DFT results

AlInSb$_{2}$ (P3m1), (11-20) slab, 4.5 Å film
functional: SCAN
electron affinity χ: 3.75 eV

AlGa$_{2}$P$_{2}$As (Cm)
functional: PET-MAD-S 1.6 (machine-learned potential)
E$_{f}$: -0.56 eV per atom

Na2S (Pnma), Ca substituting for Na (3-fold site), 1 in 16
functional: DFT-PBEsol
a-axis lattice constant: 7.151 angstrom
b-axis length: 4.305 angstrom
unit cell dimension c: 8.523 angstrom
average nearest-neighbor distance at the 3-coordinate dopant site: 2.830 angstrom
relative change in mean atomic volume: 3.869 %

Nb$_{3}$TaN$_{4}$ (P-6m2)
functional: DFT (LDA)
average DOS within approximately ±0.4 eV of the Fermi level: 0.119 states/eV per atom